Relaxed structures from a DFT study of Sn on Ga's site at the perfect basal screw dislocation in GaN (P63mc)

They can include metastable forms and reference structures, such as a clean host or a free molecule. Learned potentials proposed many of the starting structures, and made any amorphous part.

The defect in the dipole's cell (Ga287N288Sn, charge -1), relaxed in r2SCAN:
576
Lattice="16.6421 -15.5336 1.5917 16.5744 15.5336 -1.592 0 0 12.7345" pbc="T T T"
N 23.268 7.446 -0.685
Ga 10.365 8.078 -0.627
N 12.207 7.448 -0.474
Ga 21.431 8.094 -0.516
N 21.436 10.046 -0.494
Ga 12.217 10.654 -0.487
N 21.427 4.878 -0.408
Ga 12.219 5.496 -0.417
N 17.739 7.458 -0.407
Ga 15.899 8.089 -0.399
N 15.902 10.039 -0.4
Ga 17.741 10.679 -0.396
Ga 21.395 2.93 -0.253
N 15.905 4.863 -0.315
Ga 17.74 5.508 -0.325
N 17.737 12.629 -0.32
Ga 15.9 13.263 -0.296
N 12.204 2.262 -0.184
N 17.722 2.273 -0.14
Ga 15.89 2.914 -0.148
N 15.923 -0.319 0.133
Ga 17.749 0.327 0.104
N 21.423 -0.327 0.183
Ga 12.239 0.317 0.18
Ga 23.218 0.357 0.222
N 3.861 2.274 0.21
Ga 29.752 2.915 0.197
N 17.765 -2.906 0.318
Ga 15.926 -2.268 0.296
N 12.245 -2.917 0.389
Ga 21.452 -2.279 0.408
N 10.43 -0.324 0.377
N 26.001 2.228 0.383
Ga 10.412 -2.267 0.533
Ga 23.302 -4.867 0.645
N 23.288 -2.914 0.611
Ga 7.61 2.901 0.561
N 7.613 4.852 0.612
Ga 26.047 5.505 0.629
N 10.405 -5.495 0.654
N 27.013 -5.5 0.94
Ga 6.701 -4.846 0.939
Ga 24.2 8.092 0.885
N 6.691 -2.892 0.965
Ga 27.028 -2.316 1.037
Ga 24.211 2.909 1.027
N 24.22 4.856 0.982
Ga 9.443 5.487 0.965
N 9.43 7.441 0.951
N 27.071 -0.364 1.144
N 20.501 7.462 1.091
Ga 13.137 8.079 1.125
N 13.143 10.028 1.111
Ga 20.506 10.68 1.114
N 28.862 -2.931 1.205
Ga 4.856 -2.27 1.176
N 9.393 2.247 1.244
N 13.147 4.859 1.199
Ga 20.499 5.514 1.185
N 14.977 7.45 1.193
Ga 18.662 8.095 1.177
N 18.665 10.045 1.187
Ga 14.98 10.671 1.193
Ga 6.646 0.351 1.317
N 18.663 4.872 1.272
Ga 14.982 5.5 1.264
N 14.978 12.622 1.281
Ga 18.661 13.267 1.28
N 4.839 -0.32 1.393
Ga 28.881 0.317 1.399
N 20.467 2.273 1.382
Ga 13.134 2.911 1.398
Ga 18.642 2.922 1.43
N 32.54 -0.32 1.46
Ga 1.153 0.327 1.484
N 14.968 2.27 1.459
N 15.007 -13.265 1.729
N 18.673 -0.319 1.722
Ga 14.997 0.322 1.708
Ga 20.491 0.337 1.728
Ga 18.681 -12.613 1.755
N 13.174 -0.323 1.786
N 28.815 2.26 1.783
Ga 4.796 2.924 1.841
N 18.697 -10.663 1.914
Ga 15.018 -10.029 1.923
N 15.007 -2.909 1.904
Ga 18.686 -2.269 1.902
Ga 27.009 2.962 1.934
N 13.183 -10.673 1.992
Ga 20.534 -10.025 1.999
N 15.009 -8.08 1.994
Ga 18.693 -7.441 2.008
N 18.694 -5.491 1.997
Ga 15.008 -4.857 1.993
N 20.524 -2.908 2.003
Ga 13.169 -2.271 1.954
N 24.195 -0.356 1.983
Ga 9.445 0.319 1.96
N 6.59 2.242 2.026
N 20.531 -8.076 2.094
Ga 13.17 -7.442 2.062
N 13.171 -5.496 2.075
Ga 20.534 -4.861 2.067
N 9.464 -8.081 2.237
N 9.463 -2.905 2.166
Ga 24.217 -2.307 2.22
N 27.001 4.88 2.182
Ga 6.663 5.485 2.193
Ga 24.235 -7.454 2.3
N 24.24 -5.495 2.267
Ga 9.472 -4.854 2.259
N 7.634 -5.489 2.509
Ga 26.079 -4.865 2.52
Ga 7.641 -2.255 2.546
N 23.268 7.449 2.498
N 26.069 -2.895 2.611
N 10.389 4.85 2.597
Ga 23.269 5.498 2.583
Ga 10.366 8.078 2.557
N 12.207 7.448 2.71
Ga 21.431 8.095 2.668
N 21.436 10.047 2.69
Ga 12.218 10.654 2.699
N 3.923 -2.901 2.768
Ga 29.784 -2.279 2.824
N 7.687 -0.312 2.757
Sn 26.017 0.331 2.831
N 23.203 2.241 2.764
Ga 10.377 2.905 2.833
N 21.429 4.877 2.775
Ga 12.219 5.497 2.767
N 17.739 7.458 2.776
Ga 15.899 8.089 2.785
N 15.903 10.039 2.783
Ga 17.741 10.679 2.788
Ga 21.396 2.929 2.934
N 15.905 4.864 2.869
Ga 17.74 5.508 2.858
N 17.738 12.63 2.863
Ga 15.9 13.263 2.889
N 29.784 -0.326 2.993
Ga 3.905 0.339 3.033
N 12.204 2.262 2.999
N 17.722 2.274 3.045
Ga 15.89 2.914 3.036
N 2.08 -0.317 3.05
Ga 31.617 0.321 3.069
N 17.759 -13.26 3.325
Ga 15.929 -12.618 3.336
N 15.923 -0.318 3.318
Ga 17.749 0.327 3.291
N 21.407 -0.33 3.378
Ga 12.239 0.317 3.363
Ga 23.182 0.358 3.446
N 3.861 2.274 3.393
Ga 29.748 2.917 3.387
N 15.938 -10.669 3.502
Ga 17.774 -10.026 3.511
N 17.765 -2.905 3.503
Ga 15.926 -2.268 3.48
N 21.462 -10.659 3.593
Ga 12.263 -10.018 3.606
N 17.77 -8.077 3.593
Ga 15.931 -7.442 3.586
N 15.932 -5.493 3.586
Ga 17.77 -4.855 3.58
N 12.245 -2.917 3.573
Ga 21.447 -2.282 3.598
N 10.429 -0.324 3.561
N 26.01 2.34 3.564
N 12.243 -8.074 3.663
Ga 21.462 -7.448 3.7
N 21.463 -5.496 3.677
Ga 12.244 -4.863 3.673
Ga 10.412 -2.267 3.717
Ga 7.61 2.901 3.745
Ga 10.399 -7.445 3.816
N 10.404 -5.495 3.838
Ga 23.302 -4.863 3.841
N 23.287 -2.905 3.813
N 7.613 4.851 3.795
Ga 26.05 5.498 3.823
N 23.3 -8.093 3.87
N 27.014 -5.5 4.124
Ga 6.701 -4.845 4.123
N 6.691 -2.892 4.149
Ga 9.443 5.486 4.149
N 9.431 7.44 4.135
Ga 24.201 8.09 4.07
Ga 24.19 2.929 4.243
N 24.215 4.87 4.169
Ga 27.038 -2.312 4.267
N 20.501 7.462 4.275
Ga 13.137 8.08 4.31
N 13.142 10.029 4.297
Ga 20.506 10.681 4.298
N 28.868 -2.93 4.392
Ga 4.856 -2.27 4.36
N 9.393 2.247 4.428
N 13.148 4.858 4.382
Ga 14.982 5.5 4.448
Ga 20.5 5.514 4.37
N 14.977 7.451 4.377
Ga 18.662 8.095 4.361
N 18.665 10.045 4.371
Ga 14.98 10.67 4.377
N 27.089 -0.355 4.49
Ga 6.646 0.35 4.5
N 18.664 4.872 4.456
N 14.982 12.62 4.466
Ga 18.662 13.267 4.463
N 4.839 -0.32 4.576
N 32.54 -0.32 4.644
Ga 28.895 0.323 4.624
N 14.968 2.27 4.643
N 20.466 2.274 4.568
Ga 13.134 2.91 4.581
Ga 18.642 2.922 4.615
Ga 1.153 0.328 4.667
N 15.003 -13.265 4.913
Ga 18.681 -12.613 4.938
N 18.672 -0.318 4.911
Ga 14.997 0.322 4.893
Ga 20.49 0.34 4.928
N 13.174 -0.323 4.97
N 28.82 2.265 4.973
Ga 4.795 2.924 5.024
N 18.697 -10.663 5.097
Ga 15.018 -10.029 5.108
N 15.007 -2.908 5.088
Ga 13.169 -2.271 5.138
Ga 18.685 -2.268 5.089
Ga 9.444 0.319 5.144
N 13.181 -10.671 5.175
Ga 20.534 -10.024 5.183
N 15.009 -8.079 5.178
Ga 13.17 -7.441 5.248
Ga 18.693 -7.441 5.192
N 18.694 -5.491 5.181
Ga 15.008 -4.857 5.177
N 20.522 -2.907 5.191
N 24.32 -0.31 5.171
N 6.59 2.242 5.209
Ga 27.001 2.932 5.176
N 20.532 -8.075 5.278
N 13.171 -5.495 5.26
Ga 20.534 -4.86 5.254
N 9.465 -8.085 5.422
Ga 9.472 -4.854 5.443
N 9.463 -2.905 5.35
Ga 24.249 -2.262 5.408
N 27 4.867 5.377
Ga 6.663 5.484 5.377
Ga 24.234 -7.457 5.485
N 24.24 -5.502 5.451
N 7.634 -5.49 5.693
Ga 26.077 -4.873 5.708
Ga 7.641 -2.255 5.73
N 23.268 7.452 5.684
Ga 10.367 8.074 5.742
N 26.069 -2.92 5.802
N 10.389 4.849 5.781
Ga 23.268 5.502 5.774
N 7.687 -0.312 5.941
N 23.198 2.246 5.939
N 12.208 7.446 5.894
Ga 21.431 8.096 5.852
N 21.436 10.047 5.873
Ga 12.213 10.66 5.882
N 3.923 -2.901 5.951
Ga 29.789 -2.279 6.015
Ga 10.377 2.905 6.017
N 21.428 4.879 5.96
Ga 12.22 5.495 5.951
Ga 17.74 5.508 6.042
N 17.739 7.458 5.96
Ga 15.9 8.089 5.969
N 15.903 10.038 5.967
Ga 17.742 10.679 5.972
N 17.739 12.629 6.047
Ga 26.058 0.325 6.069
Ga 21.398 2.929 6.121
N 15.905 4.864 6.053
Ga 15.902 13.263 6.074
N 2.08 -0.317 6.233
N 29.806 -0.33 6.193
Ga 3.905 0.339 6.216
N 12.204 2.262 6.183
N 17.721 2.274 6.228
Ga 15.89 2.915 6.22
Ga 31.626 0.322 6.26
N 17.759 -13.26 6.508
Ga 15.93 -12.618 6.519
N 15.923 -0.318 6.502
Ga 12.238 0.317 6.547
Ga 17.749 0.328 6.477
N 21.448 -0.322 6.555
Ga 23.254 0.351 6.617
N 3.861 2.274 6.577
Ga 29.754 2.915 6.576
N 15.939 -10.669 6.686
Ga 17.775 -10.026 6.695
N 17.764 -2.905 6.688
Ga 15.926 -2.268 6.665
N 10.429 -0.324 6.744
N 26.005 2.247 6.74
N 21.462 -10.659 6.776
Ga 12.259 -10.025 6.793
N 12.242 -8.078 6.847
N 17.77 -8.077 6.777
Ga 15.931 -7.442 6.77
N 15.932 -5.493 6.77
Ga 17.77 -4.855 6.764
N 12.245 -2.917 6.757
Ga 21.459 -2.274 6.779
Ga 21.464 -7.446 6.884
N 21.467 -5.493 6.86
Ga 12.243 -4.863 6.857
Ga 10.412 -2.267 6.9
Ga 7.61 2.899 6.928
Ga 10.4 -7.446 7.001
N 10.404 -5.496 7.022
Ga 23.306 -4.853 7.019
N 23.297 -2.896 6.988
N 7.613 4.85 6.978
Ga 26.05 5.499 7.009
N 23.3 -8.095 7.055
N 27.015 -5.507 7.308
Ga 6.701 -4.846 7.307
N 6.691 -2.892 7.333
Ga 9.443 5.485 7.332
N 9.43 7.438 7.318
Ga 24.202 8.092 7.255
Ga 27.027 -2.28 7.435
Ga 24.213 2.907 7.409
N 24.22 4.857 7.35
Ga 4.856 -2.27 7.544
N 20.501 7.463 7.459
Ga 13.136 8.081 7.492
Ga 18.662 8.095 7.545
N 13.141 10.03 7.478
Ga 20.506 10.681 7.482
N 28.859 -2.926 7.574
N 27.055 -0.336 7.608
N 9.393 2.247 7.611
N 13.148 4.857 7.566
N 18.663 4.872 7.639
Ga 14.982 5.5 7.631
Ga 20.499 5.515 7.553
N 14.977 7.451 7.561
N 18.666 10.045 7.555
Ga 14.979 10.671 7.56
N 14.979 12.621 7.648
Ga 18.663 13.267 7.647
Ga 6.646 0.35 7.684
N 20.466 2.274 7.749
N 4.839 -0.32 7.76
N 32.547 -0.321 7.832
Ga 28.862 0.316 7.795
N 14.967 2.27 7.826
Ga 13.134 2.91 7.765
Ga 18.643 2.921 7.798
Ga 1.157 0.328 7.853
N 15.01 -13.264 8.098
Ga 18.682 -12.613 8.122
N 18.684 -0.317 8.09
Ga 14.995 0.322 8.076
Ga 20.508 0.337 8.101
N 13.173 -0.323 8.154
N 28.817 2.261 8.154
Ga 4.796 2.924 8.208
N 18.697 -10.663 8.281
Ga 15.018 -10.029 8.293
N 15.006 -2.909 8.272
Ga 13.168 -2.271 8.322
Ga 18.689 -2.268 8.27
Ga 9.444 0.319 8.327
Ga 26.989 2.908 8.335
N 13.183 -10.673 8.36
Ga 20.535 -10.024 8.366
N 15.009 -8.08 8.362
Ga 13.169 -7.444 8.432
Ga 18.694 -7.441 8.375
N 13.171 -5.497 8.444
N 18.696 -5.49 8.364
Ga 15.008 -4.858 8.361
Ga 20.536 -4.858 8.435
N 20.527 -2.905 8.371
N 24.303 -0.316 8.366
N 6.59 2.241 8.393
N 20.532 -8.075 8.461
N 9.463 -2.905 8.534
N 9.464 -8.085 8.607
N 24.241 -5.499 8.632
Ga 9.472 -4.854 8.627
Ga 24.248 -2.261 8.591
N 26.997 4.851 8.557
Ga 6.663 5.484 8.559
Ga 24.235 -7.455 8.667
N 7.634 -5.489 8.877
Ga 26.079 -4.867 8.885
Ga 7.641 -2.255 8.914
N 23.268 7.447 8.867
Ga 10.366 8.075 8.923
N 26.07 -2.916 8.977
N 10.389 4.849 8.964
Ga 23.27 5.494 8.953
Ga 21.432 8.094 9.036
N 3.924 -2.902 9.135
N 7.687 -0.312 9.125
N 23.197 2.245 9.115
N 21.428 4.878 9.143
Ga 12.22 5.495 9.134
N 12.208 7.446 9.076
N 17.739 7.457 9.143
N 21.436 10.046 9.057
Ga 12.212 10.66 9.064
Ga 29.785 -2.278 9.193
Ga 26.055 0.315 9.189
Ga 10.377 2.905 9.201
N 15.904 4.864 9.236
Ga 17.74 5.508 9.225
Ga 15.899 8.089 9.152
N 15.903 10.038 9.15
Ga 17.742 10.679 9.155
N 17.739 12.629 9.231
Ga 21.399 2.928 9.3
Ga 15.902 13.263 9.255
N 2.083 -0.317 9.418
N 29.796 -0.329 9.365
Ga 3.907 0.339 9.401
Ga 31.618 0.321 9.439
N 12.204 2.262 9.367
N 17.721 2.274 9.41
Ga 15.89 2.914 9.403
N 17.761 -13.26 9.693
Ga 15.932 -12.618 9.705
N 15.924 -0.319 9.683
N 21.443 -0.322 9.74
Ga 12.238 0.317 9.731
Ga 17.751 0.327 9.655
Ga 15.927 -2.268 9.847
Ga 23.248 0.353 9.795
N 3.862 2.274 9.761
Ga 29.749 2.912 9.754
N 15.94 -10.669 9.871
Ga 17.775 -10.026 9.879
Ga 17.77 -4.855 9.946
N 12.245 -2.917 9.94
N 17.765 -2.905 9.869
N 10.429 -0.324 9.928
N 26.001 2.24 9.92
N 21.462 -10.659 9.959
Ga 12.254 -10.032 9.976
N 12.241 -8.083 10.031
N 17.771 -8.077 9.96
Ga 15.931 -7.442 9.953
N 15.932 -5.493 9.954
N 21.467 -5.494 10.043
Ga 12.243 -4.863 10.041
Ga 21.459 -2.274 9.961
Ga 21.464 -7.447 10.067
Ga 10.412 -2.267 10.084
Ga 7.61 2.9 10.112
N 23.3 -8.096 10.236
Ga 10.4 -7.447 10.184
N 10.404 -5.496 10.206
Ga 23.306 -4.856 10.2
N 23.295 -2.899 10.17
N 7.613 4.851 10.162
Ga 26.051 5.492 10.187
Ga 24.202 8.088 10.437
N 27.015 -5.507 10.488
Ga 6.701 -4.846 10.491
N 6.691 -2.892 10.517
N 24.22 4.856 10.533
Ga 9.444 5.485 10.516
N 9.431 7.439 10.502
Ga 27.024 -2.282 10.605
Ga 24.216 2.906 10.58
N 20.5 7.462 10.642
Ga 4.856 -2.27 10.728
N 13.147 4.858 10.75
Ga 20.499 5.514 10.735
N 14.977 7.451 10.744
Ga 13.136 8.08 10.675
Ga 18.662 8.095 10.728
N 13.141 10.029 10.66
N 18.665 10.045 10.738
Ga 14.979 10.67 10.743
Ga 20.506 10.68 10.665
N 28.857 -2.926 10.756
N 27.049 -0.337 10.756
N 9.393 2.247 10.795
N 18.663 4.872 10.823
Ga 14.982 5.5 10.815
N 14.98 12.62 10.831
Ga 18.662 13.267 10.831
N 4.84 -0.32 10.944
Ga 6.647 0.351 10.868
N 20.465 2.274 10.931
Ga 13.134 2.91 10.949
N 32.546 -0.321 11.011
Ga 1.156 0.327 11.034
Ga 28.857 0.314 10.965
N 14.967 2.27 11.01
Ga 18.642 2.922 10.98
N 15.006 -13.265 11.281
Ga 18.683 -12.613 11.306
N 13.174 -0.323 11.337
N 18.676 -0.319 11.271
Ga 14.997 0.321 11.258
Ga 20.497 0.337 11.278
N 28.815 2.258 11.337
Ga 4.796 2.924 11.392
N 13.182 -10.675 11.544
N 18.698 -10.663 11.465
Ga 15.016 -10.03 11.475
Ga 20.535 -10.025 11.55
N 15.008 -8.081 11.545
N 18.694 -5.491 11.547
Ga 15.008 -4.858 11.544
N 15.007 -2.91 11.455
Ga 13.169 -2.271 11.505
Ga 18.687 -2.269 11.452
Ga 9.445 0.319 11.511
Ga 26.987 2.904 11.508
N 20.532 -8.076 11.644
Ga 13.168 -7.446 11.615
Ga 18.694 -7.441 11.559
N 13.171 -5.498 11.627
Ga 20.534 -4.86 11.617
N 20.524 -2.908 11.551
N 24.293 -0.32 11.551
N 6.59 2.242 11.577
N 9.463 -2.905 11.717
N 26.995 4.847 11.741
Ga 6.663 5.485 11.744
N 9.465 -8.089 11.79
Ga 24.234 -7.459 11.848
N 24.24 -5.505 11.813
Ga 9.472 -4.854 11.81
Ga 24.243 -2.267 11.772
N 7.635 -5.491 12.06
Ga 26.077 -4.873 12.063
Ga 7.641 -2.254 12.098
N 10.389 4.849 12.148
Ga 23.269 5.493 12.134
N 26.066 -2.922 12.151
N 3.923 -2.902 12.319
N 7.688 -0.312 12.309
Ga 26.046 0.313 12.314
N 23.193 2.247 12.298
Ga 29.786 -2.281 12.372
Ga 10.377 2.905 12.384
N 29.799 -0.33 12.538
N 2.08 -0.317 12.602
Ga 3.905 0.339 12.584
Ga 31.622 0.321 12.617
N 17.76 -13.26 12.876
Ga 15.931 -12.618 12.886
N 15.939 -10.669 13.053
N 21.463 -10.658 13.143
Ga 17.775 -10.026 13.062
N 17.77 -8.077 13.144
Ga 15.931 -7.442 13.136
N 15.932 -5.493 13.137
Ga 17.77 -4.856 13.13
Ga 12.253 -10.032 13.158
N 12.24 -8.083 13.214
N 21.463 -5.498 13.226
Ga 12.244 -4.862 13.223
Ga 21.462 -7.45 13.25
N 23.301 -8.093 13.422
Ga 10.4 -7.445 13.365
